Calculated properties

Q: What does DFT (r2SCAN) give for CaNi₅In₇ (space group Imm2)?
A: The interband ε_2 averaged over 800–2500 nm is 44.